First-principles data

Within r²SCAN+D3(BJ), C$_{12}$H$_{16}$CdN$_{2}$O$_{8}$ [C2/m] (remark: doubtful) is found to have a hole mass (harmonic mean over directions) of 4.333 m_e. Within PET-OMat-S (machine-learned potential), CdZnTe2 [Aem2] is found to have an energy relative to the I-42d order of 2.189 meV/atom. Within rSCAN, ordered RuSi$_{0.75}$Ge$_{0.25}$ [R3] (+1.2% [1$\bar{1}$00] uniaxial strain) is found to have a calculated smallest direct gap of 0.385 eV. Within DFT-r2SCAN, calcium silver gold phosphide (Ca$_{2}$Ag$_{7}$AuP$_{4}$) [Pm] (-1.2% equibiaxial strain in (001)) is found to have a longest distance from P to its first shell of neighbours of 2.721 Å and a strain normal to the (001) plane of 1.167 %. Ca1 Cu1 F2 O2 Sr1 [Cmcm] (keeping the SrPbCuO$_{2}$F$_{2}$ lattice) was studied in DFT-HSE06, where its density of states within about 0.4 eV of the Fermi level equals 0.087 states/eV per atom. Within DFT-PBEsol, I1 Li6 O5 P1 [F$\bar{4}$3m] is found to have an electron effective mass of 0.50 electron masses. SrAu$_{2}$ intermetallic [P6/mmm] (keeping the BaAu$_{2}$ lattice) was studied in PET-OMat-S (machine-learned potential), where its elastic constant C44 equals 11.36 GPa, its Poisson's ratio (Hill average) equals 0.338, its longitudinal speed of sound in a polycrystal equals 2.394 km/s, its transverse speed of sound in a polycrystal equals 1.185 km/s and its elastic Debye temperature equals 128.4 K. Within rVV10, CuFeBi intermetallic [P4/nmm] (remark: doubtful) is found to have a magnetocrystalline anisotropy (positive for an easy axis) of -0.320 meV/atom and a magnetocrystalline anisotropy per volume (positive for an easy axis) of -2.815 MJ/m³.